Computed values

compound & system & functional & remark & ground-state Bader charge of Mo [e] & Q_Bader of Mo (final state, incl. core-hole charge) [e] \\
\hline
clean Mo(110) surface & surface Mo atom (bonded to 10 Mo, and to N and Ta of the adsorbate; 0.2 Å above the adsorbate-free surface's top heavy atom) beside the adsorbed product of the step Ta(NMe2)5 → Ta(NMe2)4* + NMe2*, coverage 0.89 per nm² & r2SCAN on r2SCAN+rVV10 geometries & the product may have lower forms & 0.15 & -0.30 \\